First-principles data

Calculations on Mg interstitial in a-Si2N2O (charge state 0, averaged over cells) with PBEsol on r2SCAN geometries (remark: not checked against measurements; a learned potential made the glass; a lower path may be missing; the guest binds to a flaw of the glass in some cells) yield a diffusion barrier for 10 Å of travel starting at the global-minimum site of 2.78 eV.
With PBEsol on r2SCAN geometries, we obtain for dissolved Al in tantalum carbide (space group Fm-3m, cubic) (chemical potentials bounded by the elemental phases or spontaneous vacancy formation, competing compounds not considered) (remark: the same calculation in r2SCAN missed its lab check) a Ta-rich equilibrium activation enthalpy of diffusion via V_Ta, with its most stable site as the zero of energy of 8.57 eV, a Q (V_C mechanism, equilibrium, Ta-rich, from the most stable site) of 6.62 eV, a Q (V_Ta mechanism, equilibrium, C-rich, from the most stable site) of 8.14 eV and a C-rich equilibrium activation enthalpy of diffusion via V_C, with its most stable site as the zero of energy of 7.91 eV.
Calculations on an In atom (bonded to 5 O; to 6 O without the defect; 2.35 Å from the defect) at an O vacancy (charge +2; the missing O was bonded to 3 In and 1 Zn; nearest metals In at 2.3 Å, Zn at 2.5 Å, In at 2.7 Å, In at 3.2 Å and In at 3.3 Å) in a-InZnO (In:Zn = 1:2) with HSE06 on r2SCAN geometries (remark: such values missed their lab check, which had only other elements; a learned potential made the glass) yield a nuclear quadrupole interaction constant C_Q(¹¹⁵In) of -267 MHz.
Calculations on interstitial O in amorphous In-Ga oxide (In:Ga = 1:2) (at a site where it rests at charge 0 as a peroxide ion, with O bonded to Ga at 1.95 Å, In at 2.36 Å, and O bonded to Ga at 1.91 Å, In at 2.17 Å) with r²SCAN (remark: a learned potential made the glass; not checked against measurements, and a related check on crystals missed; the RPA puts such levels lower in energy; one site in one model; includes a lasting rearrangement of the glass) yield an E_CBM - E(0/2−) of 1.19 eV.
Calculations on the O-O pair (interstitial O) in copper dialuminide (space group I4/mcm, tetragonal) (θ-phase supercell with 96 sites, d(O–O) = 4.83 Å, no host neighbors in common, O–Al CN = 4 for each O) with r²SCAN yield a relaxation volume difference ΔΩ_rel (pair minus sum of isolated defects) of 1.0 Å^3, a maximum displacement d_max of the host atoms of 0.22 angstrom and a shortest O-Al interatomic distance of 1.91 angstrom.
Calculations on the first intermediate in the aqueous cleavage of the Si-O bond of Si(OSi(OH)3)F2-OSi(OH)3 (a cluster model of SiO2) by HF (3 further explicit waters, etchant at 1 mol/L, associative path; at this point: adduct) with ωB97M-V/SMD//B3LYP-D4 yield a WBI(Si–O_leaving) of 0.66, an IAO charge on the central Si atom of 2.01 e and an IAO charge q(O) of the leaving atom of -1.02 e.
With r2SCAN+rVV10 on rescaled r2SCAN geometries, we obtain for H trapped at a vacancy of Si in iridium monosilicide (space group Pnma, orthorhombic) (hydrogen absorbed from gaseous H2 at a site bordered by 2 Ir, counting the cost of creating the vacancy by moving one Si to its elemental phase) (remark: not checked against measurements) an E_sol (no ZPE) of 3.02 eV and a solution energy including r2SCAN zero-point energy of 3.08 eV.
With ωB97M-V//ωB97X-D3(BJ), we obtain for the gas-phase reaction MoH2Cp2 + Si(OH)(OSiH3)3 → MoHCp2(OH) + SiH(OSiH3)3 (second reactant: a molecular model of a lone silanol; surface modeled: silica) a quantum tunnelling correction factor at 100 °C from the Eckart model for the highest transition state of 1.1, a quantum tunnelling correction factor at 200 °C from the Eckart model for the highest transition state of 1.1, a quantum tunnelling correction factor at 300 °C from the Eckart model for the highest transition state of 1 and a quantum tunnelling correction factor at 400 °C from the Eckart model for the highest transition state of 1.
Calculations on the reaction SiMe3(NEt2) → C7H18NSi* + H* (by C-H scission; SiMe3(NEt2) = (diethylamino)trimethylsilane) on clean (0001) surface of ruthenium (1.01 nm² supercell) with r2SCAN+rVV10 (remark: this method missed its lab check on barriers) yield an activation barrier from the adsorbed state of 0.35 eV and an apparent activation energy relative to the separated reactants of -1.00 eV.
With r²SCAN, we obtain for Au5 K1 (space group P6/mmm, hexagonal) (crystal structure from r2SCAN) a resistivity–mean free path product for transport along a, constant-λ approximation of 21.5 ×10⁻¹⁶ Ω m², a ρ₀λ product along c (constant mean free path approximation) of 12.4 ×10⁻¹⁶ Ω m² and a product of bulk resistivity and electron mean free path ρ0λ (constant λ, conductivity averaged over directions) of 17.3 ×10⁻¹⁶ Ω m².
With r²SCAN, we obtain for InP (space group F-43m) doped with 7.3×10²⁰ cm⁻³ Si occupying 3.7% of the P sublattice (periodic doping, neutral charge state, lattice vectors held at pristine r2SCAN+rVV10 values, SOC off) (remark: not checked against measurements) a calculated Eg (undoped host) of 1.076 eV.
With r²SCAN, we obtain for an oxygen vacancy in an O-rich Mo(110)/a-Al2O3/Mo(110) stack (6.2 additional O per nm²) (3-fold Al-coordinated site in a-Al2O3, 3.7 Å from the electrode's outermost plane at interface 1, 8.9×10¹³ cm⁻²) (remark: one site in one model; includes a wider rearrangement of the stack; not checked against measurements) an E_f at the electrode's EF (O2 molecule reference) of 7.08 eV, a scavenging energy for moving this site's O to an interstitial site inside the electrode (negative = favourable) of 5.95 eV and an O transfer energy from this site to the nearer interface (negative = favourable) of 2.31 eV.
With transition-state theory on r2SCAN+rVV10, we obtain for HfI4 adsorbed on a full inhibitor layer of trimethoxy(propyl)silane (bound by Si(nPr)(OMe)3 → SiC5H13O2* + CH2O* + ½ H2; 2.0 per nm²), less one molecule per cell, on clean (110) surface of tungsten (surface cell area 1.48 nm², p = 10 Pa) (remark: not checked against measurements; the reference layer relaxed to a lower form; with estimated vibrations) a log₁₀ of the equilibrium fractional surface coverage of the undissociated molecule at 250 °C, reactions excluded of 0.0.
Calculations on dicobalt hexacarbonyl tert-butylacetylene adsorbed on bare CoSi2(111), ending in a Si-Co-Si trilayer (adsorbed as the whole molecule, 0.91 per square nanometre) with rev-vdW-DF2 (remark: not checked against measurements) yield a binding energy to the surface (negative if bound) of -0.86 eV.
With r2SCAN+rVV10, we obtain for an I atom (bonded to C, and to 3 Mo of the surface) of intact adsorbed EtI on bare Mo(110) (coverage 0.89 per nm²) (remark: at best metastable, as a reacted form is lower) an I–C bond length of 2.32 angstrom, a shortest I–Mo_surf bond distance of 2.80 angstrom, a longest I–Mo(surf) bond length of 3.29 angstrom and a height above the topmost non-hydrogen atom of the adsorbate-free surface of 2.4 angstrom.
With r²SCAN, we obtain for an O atom (bonded to 1 In and 3 Zn; 3.48 Å from the defect) at interstitial H (charge +1; as a hydroxyl; nearest metals Zn at 2.4 Å, In at 2.6 Å, In at 2.7 Å, Zn at 2.9 Å and Zn at 3.0 Å) in amorphous InGaZnO4 generated with a cooling rate of 3 K/ps (remark: not checked against measurements; a learned potential made the glass; without the cell's charged background, about 0.2 eV higher per unit of positive charge; with the core hole its sign may differ) an initial-state O 1s core-level binding energy shift relative to the O average in the defect-free film of -0.32 eV and a change in the atom's initial-state O 1s binding energy on introducing the defect of 0.06 eV.
With HSE06 on r2SCAN geometries, we obtain for Si3Ge (P-4m2) doped with arsenic to 7.5×10²⁰ cm⁻³ (2.08% of the silicon sites) (ordered alloy, periodic array of neutral dopants, site beside 2 Si and 2 Ge, at the undoped r2SCAN lattice, site symmetry mm2, no spin-orbit coupling) (remark: not checked against measurements; another form is close in energy, and other methods may prefer it; the sampled k-points may miss some valleys) a Fermi level position above the CBM (pristine host, same electron density, compensating jellium) of 0.409 eV.
Calculations on a Ta atom occupying a Si lattice site in 3C-silicon carbide (space group F-43m, cubic) with r2SCAN with HSE06 band edges (remark: a further charge may be stable) yield a most positive stable charge state of 1 e and a lowest stable defect charge state of 0.00 e.
Calculations on the elementary step CH3NH* → CH3N* + H* at the Si/Ti-terminated (0001) surface of Ti5Si3 with harmonic transition-state theory on RPBE//rev-vdW-DF2 (remark: the program warned about an electronic state; its magnetic state may differ from rev-vdW-DF2's) yield a 300 °C reverse rate constant per site at unit coverages, log10(k/s⁻¹) of -5.3.
With r2SCAN-D4/SMD//B3LYP-D4, we obtain for hydrolysis of the Si–O bond in the SiO2 cluster model SiF3-OSiF3 by H2O in aqueous solution (associative pathway in pure water, 3 extra explicit H2O) (remark: this method missed its lab check) a ΔG‡(25 °C, largest rise from reactants or any earlier minimum, incl. off-path) of 24.5 kJ mol⁻¹ and a decadic logarithm of the Eyring–Polanyi rate per bond in s⁻¹ at 25 °C in neat water of 8.5.
With PBEsol, we obtain for the band of the antisymmetric C-H stretch of CH3 bonded to C (2 modes per cell) at the reacting site after the step O-H* + Si(nPr)Cl3 → O-Si(nPr)Cl2* + HCl on α-cristobalite SiO2(101) slab bearing 4.9 single silanols (≡Si-OH) per square nanometer of surface (cell area 1.6 nm²) (remark: not checked against measurements; the product may have lower forms) an infrared band strength per cell for out-of-plane polarisation of 13 km/mol.
Calculations on molecular O2 at an interstitial site in a-In-Zn-O (In:Zn atomic ratio 1:3) (site beside a cavity, triplet O2 when q = 0, metal-bonded through only one O, O–Zn bond length 2.47 Å) with HSE06 (relaxed in HSE06) (remark: a learned potential made the glass; not checked against measurements, and a related check on crystals missed; one site in one model; includes a lasting rearrangement of the glass) yield an E_CBM - E(0/2−) of 0.37 eV and an E_CBM - E(−/2−) of 0.22 eV.
Calculations on an isolated pair of neutral Te and Xe atoms (lowest electronic state found, spin-unrestricted) with scalar-relativistic MP2 (remark: unlike r2SCAN's) yield a number of unpaired electrons (nα − nβ) at r = 0.9 Å of 2.
Calculations on the coherent twin boundary on (111) in beryllium telluride (space group F-43m, cubic) (ortho-twin) with PBEsol on r2SCAN geometries (remark: not checked against measurements) yield a fault energy per unit area of 5.0 mJ/m².
Calculations on a C atom (in C11H13Hf; bonded to 3 H and Hf) of reacted HfCp2Me2 (split into C11H13ClHf (with Cl from the slab, with no bond to the surface) and CH3 (on Si)) on Cl–Si(100)(2×1) with one Si–Cl bond per dimer atom (θ = 0.85 nm⁻²) with HSE06 ΔSCF on r2SCAN+rVV10 geometries (remark: not checked against measurements; other products may be lower) yield a core-level C 1s binding-energy shift (relative to C bonded to 3 H and Hf in gaseous HfCp2Me2) of -0.32 eV.
With PBEsol, we obtain for Bi_2 cluster on the clean distorted cubic TaN(100) surface (putative global minimum, unreacted with the surface) (remark: the same calculation in r2SCAN+rVV10 missed its lab check; a soft, vacancy-free slab, unlike the real crystal) an Eb/n relative to isolated adatoms (positive = attractive) of 0.21 eV, an adatom detachment energy (one atom, final state an isolated adatom) of 0.42 eV and a binding energy per atom relative to free atoms (positive = bound) of 3.17 eV.
Calculations on the aqueous conversion of [VO2F2]⁻ (tetrahedral, singlet) to [VO2F2(H2O)]⁻ (trigonal bipyramidal, singlet) (mass-balanced with liquid-phase water) with LC-ωPBE-D3(BJ)/SMD//B3LYP-D4 with no outer waters (remark: not checked against measurements) yield a standard Gibbs free energy change at 25 °C of 32.2 kJ mol⁻¹.
With ωB97M-V/SMD//B3LYP-D4, we obtain for the hydrolysis of the Si–C bond in Si(CH2SiH3)2F-CH2SiH3 (a cluster model of SiC or SiCO) by water in aqueous solution (associative pathway in pure water, 3 extra explicit H2O) (remark: this method missed its lab check) an Eel(product complex) − Eel(separated reactants) of -113.3 kJ mol⁻¹.
With ωB97M-V//ωB97X-D3(BJ), we obtain for the gas-phase dissociation Ir(Me-amd)(CO)2⁺ → Ir(CO)2⁺ + Me-amd (Me-amd: N,N'-dimethylacetamidinato) (remark: not checked against measurements; a ground state's spin is unsure) an energy change on dissociation at 0 K of 5.40 eV.
Calculations on an isolated Cu⁰–W⁰ atom pair (lowest-energy spin-unrestricted solution found) with scalar-relativistic r2SCAN yield a number of unpaired electrons (nα − nβ) at r = 1.4 Å of 5, a number of unpaired electrons (nα − nβ) at r = 1.5 Å of 5, a number of unpaired electrons (nα − nβ) at r = 1.6 Å of 5, a number of unpaired electrons (nα − nβ) at r = 1.8 Å of 5, a number of unpaired electrons (nα − nβ) at r = 2 Å of 5 and a number of unpaired electrons (nα − nβ) at r = 2.2 Å of 5.
Calculations on a pair made of a C atom occupying a N lattice site and a C atom occupying a N lattice site in β-silicon nitride (charge -1, spin 1/2, on the N site with 3 Si at a mean 1.73 Å and the N site with 3 Si at a mean 1.73 Å, about C3h symmetry, nucleus: Si with 3 N at 1.74 to 1.76 Å and 1 C at 1.78 Å, 1.78 Å from the atom with the most spin, mean of 6 alike) with PBEsol on HSE06 geometries (remark: this charge is never the stable one; the isotropic part lacks core polarization) yield a ²⁹Si a_iso of 16.8 MHz and an A_dip(²⁹Si) (A∥ = A_iso + 2A_dip) of -1.69 MHz.
Calculations on self-trapped holes (a peroxide at charge +2) in amorphous In-Ga-Zn oxide (In:Ga:Zn = 5:1:3) with DD-PBE0 (remark: a learned potential made the glass; not checked against measurements, and a related check on crystals missed) yield a site-to-site spread (1σ) in the +2/0 transition level for sites at the top of the valence band of 0.13 eV and a site-to-site standard deviation of the +2/0 thermodynamic transition level measured from the valence band maximum (sites at the valence band edge) of 0.16 eV.